Calculated properties

optB88-vdW gives Ru₂LaLiO₆ (P4/mmm) a DOS within ~0.2 eV of EF of 0.724 states/eV per atom, a near-EF spin polarization of 12.27 % and a maximum spin magnetic moment on a single atom of 0.374 μB.
r2SCAN gives Mn3Co3Sn2 (Amm2) (-3% biaxial strain in the (001) plane) a net magnetic moment μ of 2.0 μ_B/atom.